DFT results

Within vdW-DF-cx, Ca4Ag2AuBi (R-3m) (remark: doubtful: the cell and its end members may not have kept one structure) is found to have an enthalpy of mixing ΔH$_{mix}$ from the R-3m end members Ca$_4$Ag$_3$Bi and Ca$_4$Au$_3$Bi of -4.694 meV/atom.